[LDA] NiTeSe in No. 156, (11-20) facet, 7.4 Å film: E_surf = 0.89 J/m²
[HSE06@PBE] CdHgBeTe3 in P3m1, (11-20) surface, 4.5 Å film: calculated band gap = 2.60 eV
[PBE+D3(BJ)] InGaSeTe in No. 156, As-on-Te substitution (site 2 of 4), 25% As (remark: doubtful): total spin moment per cell = 0.139 μ_B, maximum atom-resolved spin moment = 0.035 μ_B
[PBE+D3(BJ)] AgInBr4 in No. 14 (remark: doubtful: it includes the strain energy of another functional's geometry): formation enthalpy = -0.82 eV atom⁻¹
[PBEsol] wurtzite AlN in P63mc, neutral Al vacancy, 36-atom cell: total spin moment per cell = 3 μ_B
[PBE] SiO2 in C2, neutral O vacancy (site 3 of 5), 24-atom cell: calculated widest gap in the density of states around EF = 4.732 eV, calculated energy gap between occupied and unoccupied states = 4.732 eV; vs experiment: undoped SiO2 (quartz, P3121): band gap = 9.0 eV (approximate)
[PBE] In4GaAs4Sb in No. 8, neutral missing As atom (site 3 of 4), 30-atom cell (remark: doubtful): total spin moment per cell = 0.000 μ_B, maximum atom-resolved spin moment = 0.000 μ_B
[optB88-vdW] NiSi in No. 59, (100) facet, 8.8 Å film: work function = 4.86 eV; vs experiment: NiSi (Pnma): work function = 4.7 eV